DFT results

BaAuAl₂Ge (I4mm) by r2SCAN → D(E_F) with spin-orbit interaction 0.27 per eV per atom
TiTaTe₄ (C2/m) by r²SCAN+rVV10 → ε_2^inter(3 eV) 8.2, ε_2^inter(5 eV) 9.1
LaRu₂Si₂ (I4/mmm) by r2SCAN → volume-normalized absorption cross section of a small nanosphere in water (400–700 nm) 16 μm²/μm³, volume-normalized absorption cross section of a small nanosphere in water (700–1350 nm) 7.6 μm²/μm³
ordered Sr₀.₅Ca₀.₅Sn (Pmc2₁) by r2SCAN → shear modulus 24.2 GPa, elastic modulus (E) 59.8 GPa, negative ratio of transverse to axial strain 0.24, calculated density 4.63 g/cm3, K 37.5 GPa, universal anisotropic index 0.22
C20H18Fe3N4O18 (P-1) by r²SCAN+rVV10 → maximum spin moment within an atomic sphere 3.50 μ_B
Mg₂CrTi₃S₈ (R3̄m) by r2SCAN → plasma energy 1.36 eV, root mean square (RMS) electron velocity on the Fermi surface 1.68 ×10⁵ m/s, ρλ 49.3 ×10⁻¹⁶ Ω m², lowest free-carrier plasma energy 1.13 eV, highest plasma frequency ω_p in any direction 1.47 eV, ρ_0λ along the best axis 45.9 ×10⁻¹⁶ Ω m²
LiCuSnO4 (C2/m) by r2SCAN → m_e*[010] 3.8 mₑ, electron mass 7° off the [101̄] direction 28 mₑ, m_e* (27° from c*) 36 mₑ
Hf₂Zn₃Al (Fmmm) by r2SCAN → R(450 nm) 43 %, R(550 nm) 46 %, R(633 nm) 49 %, R(650 nm) 49 %
CaYbBr₄ (C2/m) by r²SCAN+rVV10 → b-axis hole mass m_h,b 22 mₑ
LaNi₃Zn₉ (C2/m) by r2SCAN → ε_2^inter(3 eV) 13, ε_2^inter(5 eV) 6.7
KBa₂NpO₅ (Immm) by r2SCAN → net spin moment 0.00 μB per atom
chalcopyrite CdSnAs2 (I-42d) by r²SCAN+rVV10 → Cd 4d orbital occupancy per atom 10, centroid of the occupied Cd 4d PDOS (E_F = 0) -8.59 eV, Sn 5s orbital occupancy per atom 1.3, centroid of the occupied Sn 5s PDOS (E_F = 0) -8.15 eV, Sn 5p orbital occupancy per atom 2.2, As 4s orbital occupancy per atom 1.7